Computed values

| Compound | Symmetry | Case | Method | Remark | Result |
|---|---|---|---|---|---|
| atomic H adsorbed on Al-terminated γ-TiAl(110) precovered with 7.3 I per nm² | - | slab cell with a surface area of 1.37 nm² | rev-vdW-DF2 | the surface itself rearranges; the layer rearranges into a lower form than its reference; an adsorbed state may be short-lived; the search may have missed a lower arrangement of the layer; may include a further rebuilding of the surface | net charge of the adsorbed species by Bader analysis -0.71 e; adsorption-induced work function shift Δφ 0.04 eV; wavenumber of the stiffest harmonic adsorbate mode 1244 cm-1 |
| cubic diamond (C) | - | complex of a substitutional magnesium atom and a substitutional nitrogen atom, charge +1, spin 1, about C3v symmetry, nucleus: C with 4 C at 1.52 to 1.55 Å, 2.31 Å from the atom with the most spin, mean of 3 alike | DD-PBE0 on HSE06 geometries | - | carbon-13 contact hyperfine coupling 12.1 MHz; dipolar part of the ¹³C hyperfine interaction, (A∥ − A_iso)/2 2.51 MHz; local spin population from Voronoi analysis 0.036 electrons |
| OH-terminated amorphous SiO2 (4.1 OH nm⁻²) | - | band of the O-H stretch of hydrogen-bonded OH bonded to Ru and Si (one mode per cell) at the reacting site before the step O-H* + O-Ru(EtCp)* → (O)2Ru* + EtCpH (earlier: Ru(EtCp)(dmpd) binds at O-H and loses dmpd as Hdmpd; dmpd = 2,4-dimethylpentadienyl), 1.5 nm² per periodic cell | rev-vdW-DF2 | such values missed their lab check in r2SCAN+rVV10; one small patch, and a learned potential made the glass | harmonic vibrational wavenumber ν̃ 3230 cm-1 |
| Ni2Al3 | P-3m1 | Si migration by the vacancy mechanism, on Ni's site, paired with a vacancy of Ni, rich limits set by the pure elements or spontaneous vacancies, ignoring other compounds | r2SCAN | this method missed its lab check; the whole cell distorts, so it may depend on the cell's size; an upper bound; diffusion in real samples may be far faster | activation energy of diffusion with equilibrium vacancies, Ni-rich 4.88 eV; activation energy of diffusion with equilibrium vacancies, Al-rich 3.29 eV |
| AlHCl adsorbed on the Al/Ru-terminated RuAl(110) surface | - | - | RPBE//rev-vdW-DF2 | the same calculation in rev-vdW-DF2 missed its lab check | formation energy with respect to solid Al and gas-phase HCl -2.91 eV |
| pristine Cu(111) | - | C atom (in a molecule with no bond to the surface; bonded to H and 2 C; one of 2 alike) of intact adsorbed pyrrole, surface coverage 1.14 nm⁻² | RPBE ΔSCF on r2SCAN+rVV10 geometries | not checked against measurements; a charge-transfer final state, so the main line may lie higher | core-level C 1s binding-energy shift (relative to C bonded to H and 2 C in gaseous pyrrole, after adding the adsorbate-free surface's work function) -0.63 eV |
| a free-standing (100) film of 6 cation layers cut from polar orthorhombic (Pca21) HfO2 | - | polar axis c, 1×2 cell, bare, doped with 1 Al for Hf and 1 F for O per 51 Å² cell, dopants in the middle layers | LDA on r2SCAN+rVV10 geometries | not checked against measurements; the doped film is only metastable; includes a rearrangement of a face | E_sol per Al (corundum + HF → monoclinic HfO2 + H2O) -0.158 eV per Al; magnitude of the dopant-induced change in the vacuum potential step across the slab 0.15 eV |
| pristine Au(111) | - | ordered monolayer of the carboxylic acid C12H24O2 (R-COOH → RCOO* + ½ H2, R = undecyl), 5.49 molecules/nm², 2 per cell | r2SCAN+rVV10 on rev-vdW-DF2 geometries | not checked against measurements; without the herringbone reconstruction | per-molecule reaction energy ΔEr (from the uncoated surface and gaseous reactant, ΔEr < 0 favorable) -0.78 eV; work function of the unfunctionalized surface 5.28 eV |
| ion-pair production in the gas phase (e + La(OAc)3 → La(OAc)2⁺ + OAc⁻ + e) | - | - | B2GP-PLYP-D3(BJ)//ωB97X-D3(BJ) | not checked against measurements | thermodynamic threshold energy at 0 K 7.77 eV |
| a single Ru adatom on two layers of pseudomorphic Ti on Ta(110) | - | - | transition-state theory on r2SCAN+rVV10 with PBEsol's prefactor | not checked against measurements; the added element's arrangement is assumed | rate constant k_hop(25 °C) per path, easiest direction 1.7e+06 s⁻¹; rate constant k_hop(100 °C) per path, easiest direction 3.2e+07 s⁻¹; rate constant k_hop(250 °C) per path, easiest direction 8.9e+08 s⁻¹; rate constant k_hop(400 °C) per path, easiest direction 5.6e+09 s⁻¹ |
| F-covered monoclinic ZrO2(-111), 18.0 F atoms/nm² | - | ligand transfer F* + BBr3 → Br* + BFBr2, which hands Br to a top Zr atom (originally bonded to 5 F and 3 O), 1.33 nm² slab cell | transition-state theory on rev-vdW-DF2//r2SCAN+rVV10 | r2SCAN+rVV10 missed its lab check on barriers; a higher saddle may lie on the way; the starting site has a lower form; the surface is metastable, as it has a lower form | log10 of the rate of passing over the activation barrier in s⁻¹ per available site, gas reactant at 1 Torr, 150 °C -1.8; log10 of the rate of passing over the activation barrier in s⁻¹ per available site, gas reactant at 1 Torr, 250 °C -1.3; log10 of the rate of passing over the activation barrier in s⁻¹ per available site, gas reactant at 1 Torr, 350 °C -0.9; log10 of the rate constant (s⁻¹) from the adsorbed state at 150 °C 6.2; log10 of the rate constant (s⁻¹) from the adsorbed state at 250 °C 7.3; log10 of the rate constant (s⁻¹) from the adsorbed state at 350 °C 8.1 |
| a-MgSiO3 | - | one N2 molecule, at one cell's bottleneck, in a ring of 3 Mg, 3 Si and 6 O atoms, centred 1.32 Å from the nearest atom of the undisturbed glass, closest contact N to Mg 2.33 Å, at the transition state | r2SCAN+rVV10 | a learned potential made the glass; bonds of the glass change; a lower path may be missing; the top is approximate, as no saddle converged | rigid-host harmonic ω_max of the guest 2420 cm-1; 2nd largest harmonic wavenumber of the guest species with the host immobilized 330 cm-1; ω_harm of the guest (3rd highest mode, fixed host) 280 cm-1; rigid-host harmonic frequency ω of guest mode 4 (in descending order of frequency) 230 cm-1; rigid-host harmonic frequency ω of guest mode 5 (in descending order of frequency) 160 cm-1 |
| wurtzite ZnO | - | substitutional osmium impurity at the zinc site, charge +3, spin 1/2, about Cs symmetry, nucleus: Zn with 4 O at 1.95 to 2.08 Å, 3.43 Å from the atom with the most spin | DD-PBE0 on HSE06 geometries | the isotropic part lacks core polarization | ⁶⁷Zn Fermi contact parameter a 6.80 MHz; axial hyperfine parameter b(⁶⁷Zn) (where A∥ = a + 2b) 0.82 MHz |
| the reaction Rh(CH2CHCHCH2)(Cp)* → Rh(Cp)* + CH2CHCHCH2* on Rh(100) | - | - | optB88-vdW//rev-vdW-DF2 | the same calculation in rev-vdW-DF2 missed its lab check; an adsorbate's ring lies on the surface, and has nearly left its metal; it probably has a faster way to split | forward barrier Ea,fwd, referenced to the adsorbed reactant 0.65 eV |
| RhSi | Pnma, no. 62 | S bound to the Si vacancy, S coordination: 6 Rh + 2 Si, incl. E_f of the Si vacancy, μ_S from S2(g), μ_Si from elemental Si | r2SCAN | not checked against measurements | E_sol (no ZPE) 0.74 eV; heat of solution with zero-point correction 0.77 eV |
| amorphous indium gallium oxide with an atomic In:Ga ratio of 1:2 | - | Ga atom (bonded to 4 O; to 5 O without the defect; 3.17 Å from the defect) at an O vacancy holding one H (charge -1; as H on metal; the missing O was bonded to 2 In and 1 Ga; nearest metals Ga at 1.6 Å, In at 2.4 Å, In at 2.5 Å, Ga at 3.2 Å and Ga at 3.4 Å) | r2SCAN | such values missed their lab check; a learned potential made the glass; metals trap two of the electrons, and in HSE06 such forms are almost never as stable as charge +1; includes a lasting rearrangement of the glass | C_Q(⁷¹Ga) -29.6 MHz; electric-field-gradient (EFG) asymmetry η 0.75 |
| TaS3 | C2/m, no. 12 | crystal structure from r²SCAN, cell edges b, c, a in order of increasing length | PBEsol + Boltzmann transport with a constant mean free path | not checked against measurements; without dispersion, so weakly bound layers or chains may lie too far apart | transverse ordinary magnetoresistance Δρ/ρ0 (three-axis mean, B × mean free path = 100 T·nm) 2.3 %; transverse ordinary magnetoresistance Δρ/ρ0 (three-axis mean, B × mean free path = 1000 T·nm) 110 %; longitudinal Lorentz-force magnetoresistance Δρ/ρ0 (three-axis mean, B × mean free path = 100 T nm) 2.3 %; longitudinal Lorentz-force magnetoresistance Δρ/ρ0 (three-axis mean, B × mean free path = 1000 T nm) 66 % |
| aqueous Si–N bond breaking in Si(OH)F2–NHSiH3 (model cluster for silicon nitride) by the HO2⁻ ion without breaking its O–O bond | - | 3 extra explicit H2O, [etchant] = 1 M, associative pathway | ωB97M-V/SMD//B3LYP-D4 | this method missed its lab check | ΔG(separated reactants → reactant complex) at 25 °C -28.1 kJ mol⁻¹; Gibbs free energy of the first transition state (Si-O bond formation) relative to the separated reactants at 25 °C 14.3 kJ mol⁻¹; G_rel of the 1st intermediate (adduct, T = 25 °C, referenced to separated reactants) -34.8 kJ mol⁻¹; ΔG(IM2) relative to isolated reactants (adduct, T = 25 °C) 2.3 kJ mol⁻¹; ΔG(separated reactants → H-transfer TS3) at 25 °C 11.2 kJ mol⁻¹; Int3 adduct free energy vs. free reactants (25 °C) 8.2 kJ mol⁻¹ |
| extra rhodium atom in a low-density model of amorphous SiO2 | - | +2 charge state, Fermi level at the middle of the gap, averaged over supercells using the most stable site in each | HSE06 on r2SCAN geometries | not checked against measurements; the glass is a bond-switching model | dissolution energy with respect to a free Rh atom 0.96 eV |
| bare bixbyite In2O3(111) | - | band of the Hf-O stretch of O bonded to Hf and two In (one mode per cell) at the reacting site after the step HfCl4 → HfCl3* + Cl*, 1.8 nm² cell | r2SCAN+rVV10 | the product may have lower forms | average length of the stretching bonds 1.990 Å; Cartesian spring constant between the bonded atoms along the internuclear axis 13.7 eV/Å²; band composition (share of the assigned motion) 74 % |
| α-Al2O3 | R-3c | Zr on Al's site next to Zr on Al's site, in its lowest form at each charge | DD-r2SCAN | the supercell may bias an open shell's anisotropy; not checked against measurements | algebraically smallest eigenvalue of Pij, the elastic dipole tensor, in the +1 charge state with EF at the valence-band edge (positive if the crystal expands) 34.9 eV; second-largest principal value of the elastic dipole tensor Pij at q = +1 with the Fermi level at the valence band edge (positive sign for expansion) 40.1 eV; largest principal value of the elastic dipole tensor in charge state +1 with the Fermi level at the VBM (positive for lattice expansion) 40.1 eV |
| one adsorbed Sn atom on an Ag(100) substrate | - | - | r2SCAN+rVV10 | this method missed its lab check on metal adatoms | adsorption energy referenced to the isolated gas-phase atom (negative if bound) -3.513 eV |
| Ti3SiC2 | P63/mmc | Nb migration by the vacancy mechanism, on Si's site, paired with a vacancy of Si | PBEsol on r2SCAN geometries | not checked against measurements; activation energies built on it missed their lab check | in-plane migration barrier, (001) plane 0.99 eV; highest saddle-point energy for solute jumps, relative to the most stable solute–vacancy pair 0.99 eV |
| TaSi2 | P6222 | free-standing 0.78 nm thick (10-10) film, 11 atomic layers, both faces Si-terminated and cut 0.66 Å above the next Si layer | r2SCAN | not checked against measurements | energy per atom relative to the bulk crystal at 0 K (excess atoms referenced to diamond-structure Si) 0.476 eV atom⁻¹; E_excess/A_nominal at 0 K (surplus atoms vs. diamond Si) 2.07 J/m2 |